Simulation summary

DD-RSH-CAM run on wurtzite BeO (space group P63mc), Na-for-Be substitution finished: distance from the Na atom to its nearest neighbour, O (charge -1) = 1.98 Å, displacement of the Na atom from the lattice site (charge -1) = 0.03 Å
r2SCAN run on B-Nb2O5 (space group C2/c), Na-for-Nb substitution (remark: this charge state isn't settled) finished: distance from the Na atom to its nearest neighbour, O (charge +4) = 2.15 Å, displacement of the Na atom from the lattice site (charge +4) = 0.06 Å, distance from the Na atom to its nearest neighbour, O (charge +1) = 2.14 Å, displacement of the Na atom from the lattice site (charge +1) = 0.28 Å